Calculated properties

## ordered Ba₀.₂₅Ca₀.₇₅Te (#123)
hybrid DFT (HSE06) results
wavenumber of the lowest-lying optical phonon at the Brillouin zone centre (negative if imaginary): 35.27 cm^-1

## GaPSe4 (P-42c), at 0.5 GPa
HLE17 results
theoretical minimum direct band gap: 2.136 eV